Crystal	Symmetry	Case	Theory	Remark	Result
EuSrO2 (europium strontium oxide)	P4/mmm	(110) face, 5.1 Å film	PBE	-	average distance from each atom to its closest neighbor 2.389 Å; extent of the slab's atomic coordinates along the surface normal 2.642 Å; minimum interatomic distance 2.307 Å
niobium diphosphide (NbP2)	C2/m	(100) face, 15.4 Å film	PBEsol	-	average distance from each atom to its closest neighbor 2.417 Å; extent of the slab's atomic coordinates along the surface normal 13.89 Å; minimum interatomic distance 2.193 Å
MnFeCo2 intermetallic	Imm2	(010) face, 6.0 Å film	PBEsol	-	average distance from each atom to its closest neighbor 2.390 Å; extent of the slab's atomic coordinates along the surface normal 4.091 Å; minimum interatomic distance 2.350 Å
D022 TaAl3	I4/mmm	(100) surface, 5.8 Å film	PBE	-	average distance from each atom to its closest neighbor 2.723 Å; extent of the slab's atomic coordinates along the surface normal 3.910 Å; minimum interatomic distance 2.685 Å
orthorhombic platinum monogermanide (001) surface	-	12.2 Å film	PBEsol	-	average distance from each atom to its closest neighbor 2.482 Å; extent of the slab's atomic coordinates along the surface normal 11.29 Å; minimum interatomic distance 2.443 Å
C2SiW (11-20) surface	P3m1	6.2 Å film	PBEsol	-	average distance from each atom to its closest neighbor 1.877 Å; extent of the slab's atomic coordinates along the surface normal 5.024 Å; minimum interatomic distance 1.769 Å
InGaSSe	R3m	sheet, 2 layers	PBE+D3(BJ)	-	average distance from each atom to its closest neighbor 2.513 Å; separation of the outermost nuclei along the surface normal 13.07 Å; average interlayer spacing 8.030 Å
ferroelectric LiNbO3	R3c	(11-20) surface, 5.1 Å film	PBEsol	-	average distance from each atom to its closest neighbor 1.852 Å; extent of the slab's atomic coordinates along the surface normal 4.715 Å; minimum interatomic distance 1.784 Å
NaAgCo2O4	C2/m	(010) surface, 7.2 Å film	PBEsol	-	average distance from each atom to its closest neighbor 1.958 Å; extent of the slab's atomic coordinates along the surface normal 6.289 Å; minimum interatomic distance 1.823 Å
HfO7SiY2 (010) surface	Cm	4.6 Å film	PBEsol	-	average distance from each atom to its closest neighbor 1.848 Å; extent of the slab's atomic coordinates along the surface normal 3.384 Å; minimum interatomic distance 1.623 Å
AuCuSn2 intermetallic	P-3m1	(11-20) face, 4.3 Å film	PBE	-	average distance from each atom to its closest neighbor 2.644 Å; extent of the slab's atomic coordinates along the surface normal 2.459 Å; minimum interatomic distance 2.634 Å
antimony telluride (Sb2Te3)	R-3m	freestanding sheet, 3 layers	PBE+D3(BJ)	-	average distance from each atom to its closest neighbor 3.030 Å; separation of the outermost nuclei along the surface normal 27.42 Å; average interlayer spacing 10.02 Å
2H-WS2	P63/mmc	sheet, 3 layers	rev-vdW-DF2	-	average distance from each atom to its closest neighbor 2.417 Å; separation of the outermost nuclei along the surface normal 15.59 Å; average interlayer spacing 6.217 Å
Au3Cd	Pm-3m	(111) surface, 9.7 Å film	PBE	-	average distance from each atom to its closest neighbor 2.953 Å; extent of the slab's atomic coordinates along the surface normal 7.671 Å; minimum interatomic distance 2.947 Å
Ta2NbN3 (tantalum niobium nitride)	P-62m	(10-10) face, 4.5 Å film	PBEsol	-	average distance from each atom to its closest neighbor 2.003 Å; extent of the slab's atomic coordinates along the surface normal 3.425 Å; minimum interatomic distance 1.990 Å
hcp lanthanum (0001) surface	P6_3/mmc	8.9 Å film	r2SCAN	-	average distance from each atom to its closest neighbor 3.712 Å; extent of the slab's atomic coordinates along the surface normal 5.968 Å; minimum interatomic distance 3.712 Å
RuMnO4	Cmmm	(010) surface, 6.4 Å film	PBE	doubtful	average distance from each atom to its closest neighbor 1.902 Å; extent of the slab's atomic coordinates along the surface normal 5.982 Å; minimum interatomic distance 1.865 Å
Ca2NBr	R-3m	(11-20) surface, 3.7 Å film	PBEsol	-	average distance from each atom to its closest neighbor 2.378 Å; extent of the slab's atomic coordinates along the surface normal 2.501 Å; minimum interatomic distance 2.184 Å
L12 In3Y (111) surface	-	5.4 Å film	PBE	-	average distance from each atom to its closest neighbor 3.065 Å; extent of the slab's atomic coordinates along the surface normal 2.931 Å; minimum interatomic distance 3.043 Å
zinc-blende GaAs	F-43m	(110) surface, 8.2 Å film	PBE	-	average distance from each atom to its closest neighbor 2.470 Å; extent of the slab's atomic coordinates along the surface normal 6.616 Å; minimum interatomic distance 2.456 Å
Mg3Lu	Pm-3m	(111) surface, 13.0 Å film	LDA	-	average distance from each atom to its closest neighbor 3.153 Å; extent of the slab's atomic coordinates along the surface normal 10.38 Å; minimum interatomic distance 3.112 Å
SrZrTe6 (strontium zirconium telluride)	Amm2	freestanding sheet, 1 layer	PBE+D3(BJ)	-	average distance from each atom to its closest neighbor 3.070 Å; separation of the outermost nuclei along the surface normal 9.167 Å; a 4.304 Å
NiTi intermetallic	-	(010)-cut slab, about 10 Å thick, with Pt for the outermost Ni	PBEsol	-	average distance from each atom to its closest neighbor 2.482 Å; separation of the outermost nuclei along the surface normal 8.183 Å; shortest interatomic distance between a substituted site and the remainder of the film 2.489 Å
rubidium bromide (RbBr)	-	(001)-cut slab, about 10 Å thick, with Ag for the outermost Rb	PBEsol	-	average distance from each atom to its closest neighbor 2.921 Å; separation of the outermost nuclei along the surface normal 6.336 Å; shortest interatomic distance between a substituted site and the remainder of the film 2.674 Å